At the r²SCAN level, tetragonal Ta$_5$GeB$_2$ [I4/mcm] shows a net magnetization of 0.00 μB/atom.
According to r²SCAN, orthorhombic rhodium indium antimonide Rh$_2$In$_3$Sb [Fmm2] has a net magnetization of 0.00 μB/atom.
According to HSEsol, rhombohedral thallium lanthanum oxide TlLa$_3$O$_6$ [R-3] has a net magnetization of 0.00 μB/atom.
At the r²SCAN level, Mo3N3H [P-3m1] shows a net magnetization of 0.00 μB/atom.
At the r²SCAN level, VMnCoIr5 [P4/mmm] shows a net magnetization of 0.20 μB/atom.
At the r²SCAN level, RbZr4O2N3 [P-3m1] shows a net magnetization of 0.00 μB/atom.
According to r²SCAN, orthorhombic perovskite KHgF$_3$ has a net magnetization of 0.00 μB/atom.
According to r2SCAN+rVV10, orthorhombic La$_3$SbP$_2$ [Immm] has a net magnetization of 0.00 μB/atom.